| formula | symmetry | case | functional | remark | result | lab value |
|---|---|---|---|---|---|---|
| tetragonal CaWO4 | - | - | hybrid DFT (HSE06) | - | theoretical bandgap energy 5.83 eV | - |
| SrNb2O3 | I4/mmm | (001) surface | DFT (r2SCAN) | - | vacuum work function 1.85 eV | - |
| CuCr2O4 | I41/amd | (211) surface | r²SCAN+U | may be polar | specific surface energy 1.62 J/m² | - |
| NaSrCu2ScZrSe6 | P21, no. 4 | - | DFT (r2SCAN) | - | cell volume per atom 22.4 Å^3/atom | - |
| Li2Ca6YMg2Co4MnSi8O32 | P1, no. 1 | - | DFT (r2SCAN) | - | shear elastic modulus 47 GPa; E-modulus 123 GPa | - |
| Lu7SnW11SbO48 | P1 | - | DFT (r2SCAN) | - | volumetric mass density 5.27 g/cm³; E_hull (compound itself excluded from the hull) 34 meV atom⁻¹; cohesive energy 6.50 eV per atom | - |
| Ba-Sn-Bi compound BaSn2Bi | R-3m, no. 166 | neutral vacancy on the Bi sublattice, Bi-rich | r²SCAN+rVV10 | - | formation energy 0.53 eV | - |
| ordered TiGe0.5Si1.5 | C2, no. 5 | - | DFT (r2SCAN) | - | heat of formation -0.47 eV per atom | - |
| ordered Ge0.5Si0.5 | P-6m2, no. 187 | - | hybrid DFT (HSE06) | - | theoretical smallest direct band-gap energy Eg,dir 0.93 eV; theoretical band-gap energy (incl. SOC) 0.57 eV | Ge0.5Si0.5 (alloy, amorphous): optical gap = 1.43 eV (film, hydrogenated a-Si,Ge:H, about 50 at.% Ge, magnetron sputtered, Tauc plot) |
| lead technetium oxide PbTcO3 | I4/mcm, no. 140 | - | hybrid DFT (HSE06) | - | theoretical smallest direct band-gap energy Eg,dir 2.59 eV | - |
| yttrium nitride Y3N2 | R-3m, no. 166 | - | r²SCAN+rVV10 | - | energy barrier for interlayer sliding 3.57 meV/Å²; sliding barrier ΔE_slide (larger value if there are two inequivalent gaps) 3.57 meV/Å² | - |
| Ti3W2Pt2C4 | R-3m | (0001) surface | DFT (r2SCAN) | - | specific surface energy 1.68 J/m² | - |
| yttrium tantalum carbide YTa3C4 | R-3m, no. 166 | (01-15)-oriented surface | DFT (PBEsol) | - | vacuum work function 2.87 eV | - |
| Ta2Nb2C3As2 | P63/mmc, no. 194 | - | DFT (r2SCAN) | - | net magnetic moment μ 0.00 μB per atom | - |
| Nb4AsSe | Pmma | - | r²SCAN+rVV10 | - | shear elastic modulus 63 GPa; E-modulus 156 GPa | - |
| PbSb2O6-type CaSb2O6(0001) slab | - | another cut | DFT (r2SCAN) | may be polar | specific surface energy 2.23 J/m² | - |
| GaGe11F24 | P1 | - | r²SCAN+D4 | - | shear elastic modulus 9 GPa; E-modulus 23 GPa | - |
| Sb3AsO6 | P-1 | (110) surface, against: water | HSE06, as a correction to r²SCAN+rVV10 | - | ionisation potential at the HSE06 level 5.68 eV; HSE06 electron affinity 2.48 eV | - |
| ordered Mg0.8Cd0.2S | I-4m2, no. 119 | - | hybrid DFT (HSE06) | - | theoretical bandgap energy 3.74 eV | - |
| Mg9In14GeS32(1 1 1) slab | Cmm2, no. 35 | - | DFT (r2SCAN) | - | specific surface energy 0.58 J/m² | - |
| Ba16TiOsW6O40 | P1, no. 1 | - | hybrid DFT (HSE06) | - | heat of formation -2.64 eV per atom | - |
| tungsten oxide WO3 | P-421m, no. 113 | - | r²SCAN+U | - | net magnetic moment μ 0.00 μB per atom | - |
| strontium niobium fluoride Sr3Nb6F20 | P-3c1, no. 165 | - | DD-r²SCANH with spin-orbit coupling | - | theoretical bandgap energy 3.53 eV | - |
| Nd4Si2PO8Cl | P21/m | - | DFT (r2SCAN) | - | shear elastic modulus 56 GPa; E-modulus 138 GPa | - |
| sodium lithium antimonide NaLi2Sb | Fm-3m, no. 225 | - | hybrid DFT (HSE06) | - | theoretical smallest direct band-gap energy Eg,dir 2.40 eV; theoretical band-gap energy (incl. SOC) 1.01 eV | - |
| rubidium chromium selenide Rb2CrSe3 | C2/m, no. 12 | - | r²SCAN+rVV10 | - | cell volume per atom 32.7 Å^3/atom | - |
| KIrPtGeAs(0 0 1) slab | Imm2, no. 44 | - | DFT (r2SCAN) | - | specific surface energy 0.34 J/m² | - |
| GaAlSb2 | P-4m2 | Si on Sb's site | a hydrogen-like model (on r²SCAN+rVV10's band mass) | a hydrogen-like estimate | ionization energy of the deepest defect level, measured from the nearer band edge 0.02 eV; silicon acceptor ionization energy 0.02 eV | - |
| potassium scandium selenide K4Sc14Se21 | C2/m, no. 12 | - | DFT (r2SCAN) | - | volumetric mass density 4.03 g/cm³; E_hull (compound itself excluded from the hull) 23 meV atom⁻¹; cohesive energy 4.80 eV per atom; Fermi-level density of states 0.29 per eV per atom | - |
| Sr8Sn7AsO24(2 1 2) slab | P1, no. 1 | - | DFT (r2SCAN) | - | specific surface energy 1.26 J/m² | - |
| calcite-type AlBO3 | R-3c, no. 167 | - | DD-r²SCANH | - | theoretical bandgap energy 10.12 eV | - |
| cesium tantalum selenide CsTa3Se6 | P-62m, no. 189 | - | DFT (r2SCAN) | - | heat of formation -1.11 eV per atom | - |